1. non-crystalline InGaZnO₄, O atom (bonded to 2 In and 1 Zn at 1.95 to 2.12 Å), no defects, quench #2: LAK on r²SCAN geometries (remark: such values missed their lab check; a learned potential made the glass) ¹⁷O QCC (C_Q) 4.31 MHz